Calculations on Hf1 K2 Mg1 S4 (space group #10) with DFT (r2SCAN) yield a magnitude of C$_Q$(Hf) of 1164 MHz and a highest NQR transition frequency for Hf of 248 MHz. Calculations on Ge1 Sr1 Zn1 (space group #187) with DFT (r2SCAN) yield a magnitude of C$_Q$(Zn) of 26.5 MHz, a highest NQR transition frequency for Zn of 7.94 MHz, a principal component of the electric field gradient at the germanium site of -1.24 ×10²¹ V/m², a germanium electric field gradient (EFG) asymmetry parameter of 0.00, a magnitude of C$_Q$(Ge) of 5.89 MHz and a highest NQR transition frequency for Ge of 0.981 MHz. Calculations on C$_{18}$H$_{32}$Cl$_2$N$_{12}$O$_4$Zn (space group #2) with r2SCAN+rVV10 yield a magnitude of C$_Q$(Cl) of 3.65 MHz and a highest NQR transition frequency for Cl of 1.84 MHz. Calculations on LaRuAsF (space group P4/nmm) with DFT (r2SCAN) yield a magnitude of C$_Q$(Ru) of 19.7 MHz, a highest NQR transition frequency for Ru of 5.92 MHz, a principal component of the electric field gradient at the arsenic site of -4.38 ×10²¹ V/m², an arsenic electric field gradient (EFG) asymmetry parameter of 0.00, a magnitude of C$_Q$(As) of 32.9 MHz and a highest NQR transition frequency for As of 16.5 MHz. With r2SCAN+rVV10, we obtain for K1 P1 Sr1 (space group #62) a magnitude of C$_Q$(Sr) of 26.4 MHz, a highest NQR transition frequency for Sr of 4.32 MHz, a principal component of the electric field gradient at the phosphorus site of 0.82 ×10²¹ V/m² and a phosphorus electric field gradient (EFG) asymmetry parameter of 0.33. With DFT (r2SCAN), we obtain for B1 Nb1 V2 (space group #63) a magnitude of C$_Q$(V) of 3.36 MHz, a highest NQR transition frequency for V of 0.693 MHz, a principal component of the electric field gradient at the boron site of 0.24 ×10²¹ V/m², a boron electric field gradient (EFG) asymmetry parameter of 0.76, a magnitude of C$_Q$(B) of 0.239 MHz and a highest NQR transition frequency for B of 0.131 MHz. Calculations on Nb1 Ni6 V1 (space group #25) with DFT (r2SCAN) yield a magnitude of C$_Q$(V) of 2.57 MHz and a highest NQR transition frequency for V of 0.543 MHz. Calculations on Li2 Mg1 O8 Pd3 (space group #166) with DFT (r2SCAN) yield a magnitude of C$_Q$(Mg) of 4.28 MHz and a highest NQR transition frequency for Mg of 1.28 MHz. With DFT (r2SCAN), we obtain for Ga1 La1 Pt1 (space group #194) a magnitude of C$_Q$(Ga) of 64.9 MHz and a highest NQR transition frequency for Ga of 32.5 MHz. Calculations on BaMgPd2In4 (space group Amm2) with DFT (r2SCAN) yield a magnitude of C$_Q$(Mg) of 6.91 MHz and a highest NQR transition frequency for Mg of 1.94 MHz. Calculations on Ba1 La1 Pt1 (space group #164) with r2SCAN+rVV10 yield a magnitude of C$_Q$(La) of 18.6 MHz and a highest NQR transition frequency for La of 3.99 MHz. Calculations on NaSc4F12 (space group I4/mmm) with DFT (r2SCAN) yield a magnitude of C$_Q$(Sc) of 7.32 MHz and a highest NQR transition frequency for Sc of 1.57 MHz. Calculations on As1 Co1 Zr2 (space group #38) with DFT (r2SCAN) yield a magnitude of C$_Q$(As) of 22.6 MHz and a highest NQR transition frequency for As of 12.0 MHz. Calculations on Mg1 Sr2 (space group #139) with DFT (r2SCAN) yield a magnitude of C$_Q$(Mg) of 0.879 MHz and a highest NQR transition frequency for Mg of 0.264 MHz. Calculations on PbInVCl6 (space group P312) with r2SCAN+U+rVV10 yield a magnitude of C$_Q$(Cl) of 15.9 MHz and a highest NQR transition frequency for Cl of 8.90 MHz. Calculations on CsK2IBr4 (space group C2/c) with r2SCAN+rVV10 yield a magnitude of C$_Q$(I) of 2943 MHz and a highest NQR transition frequency for I of 883 MHz.